First-principles data

Sc₃Zn₂Ga in P4/mmm, #123, (110) surface plane, 9.3 Å slab by hybrid DFT (HSE06) -> calculated energy gap 0.00 eV
Cs₂LiSb in Cmcm, #63, (010) surface plane, 13.1 Å slab by HISS -> calculated energy gap 0.46 eV
TaWS₂Se₂ in Cm, #8, two-dimensional (2D) nanosheet, layer count 2 by r2SCAN+D3(BJ) -> calculated energy gap 0.00 eV
TiSn₂S₂TeSe₃ in Cm, #8 by rev-vdW-DF2 -> calculated energy gap 0.00 eV
CaMnF6 in C2/m by hybrid DFT (HSE06) -> calculated energy gap 5.60 eV
Ca2Ag, (10-10) film, about 7 Å thick, with Sr for the outermost Ca by DFT-PBEsol -> calculated energy gap 0.00 eV
MgAgBi in F-43m, #216 by DFT (LDA) -> calculated energy gap 0.00 eV
YAu₄Zn₃ in R-3m, #166, (10-10) surface plane, 3.8 Å slab by hybrid DFT (HSE06) -> calculated energy gap 0.00 eV